compound & system & method & remark & q_Bader of the reacting Ru atom at the transition state [e] & q_Bader of the reacting C atom at the transition state [e] & q_Bader of the reacting H atom at the transition state [e] \\
\hline
Ru(0001) (clean surface) & reaction BuPO3H2 → C4H10O3P* + H* (by C-H scission; BuPO3H2 = butylphosphonic acid), 1.01 nm² of surface per supercell & r2SCAN+rVV10 & crowded by its periodic images & 0.00 & -0.88 & 0.01 \\